DFT results

r²SCAN predicts that NaCaYH6 (P-6) has a ⟨V_Bader⟩(Na) of 9.3 Å^3, a ⟨V_Bader⟩(Ca) of 13.1 Å^3, a ⟨V_Bader⟩(Y) of 14.3 Å^3 and a ⟨V_Bader⟩(H) of 10.9 Å^3. r²SCAN gives PdRuF6 (P-31c) a ⟨V_Bader⟩(Pd) of 14.8 Å^3, a ⟨V_Bader⟩(Ru) of 10.4 Å^3 and a ⟨V_Bader⟩(F) of 13.1 Å^3.